{"compound": "S at the Σ5 (310)[001] symmetric tilt grain boundary in fcc Cu", "system": "substituting for Cu, 4.95 solute atoms per nm²", "method": "DFT (r2SCAN)", "remark": "the solute changed the boundary's structure", "minimum S-Cu distance [Å]": 2.27, "S solute Bader net charge [e]": -0.80, "solute-induced expansion normal to the boundary (relative to the clean boundary) [Å]": 0.16}